First-principles data

NiAl3 (C2/m, No. 12); HSE06 (remark: doubtful: it relaxed to a cell whose proportions differ from the given one's by over 8%; without LO-TO splitting); top zone-centre optical mode 419 1/cm
Sr3Ga2SnPb (Imm2); PET-OMAD-S (machine-learned potential) (remark: without LO-TO splitting); top zone-centre optical mode 245 1/cm